Computed values

| compound | case | functional | remark | log10 of the equilibrium fractional coverage by the intact molecule, ignoring reactions (250 °C) |
|---|---|---|---|---|
| amorphous Si3N4 with 4.3×10¹⁴ cm⁻² NH2 and 4.3×10¹⁴ cm⁻² NH | bis(cyclopentadienyl)cobalt adsorbed, 1.16 nm² slab cell, gas phase at 10 Pa | transition-state theory on optB88-vdW//r²SCAN+rVV10 | not checked against measurements; one patch of a glass that a learned potential made; the slab has a lower form | -5.8 |
| methylated amorphous SiO2 as a model for SiOCH, with 2.8 Si–CH3 nm⁻² and 1.4 OH nm⁻² | 1,3-dimethylimidazol-2-ylidene adsorbed, 1.45 nm² slab cell, gas phase at 10 Pa | transition-state theory on rev-vdW-DF2//r²SCAN+rVV10 | not checked against measurements; one patch of a glass that a learned potential made; the slab may have a lower form | -2.3 |
| clean TiN(100) | tetrakis(dimethylamido)hafnium adsorbed on a full inhibitor layer of pyridine (bound by pyridine → C5H4N* + ½ H2; 4.5 per nm²), 1.78 nm² slab cell, gas phase at 10 Pa | transition-state theory on rev-vdW-DF2//r²SCAN+rVV10 | not checked against measurements; with estimated vibrations | -10.6 |
| surface-chlorinated (-111)-oriented monoclinic HfO2 carrying 2.3 terminally bound and 6.9 bridge-bonded Cl per nm² | HfCl4 adsorbed, 1.31 nm² slab cell, gas phase at 10 Pa | transition-state theory on r²SCAN+rVV10 | not checked against measurements; includes the strain of a crowded layer | -8.0 |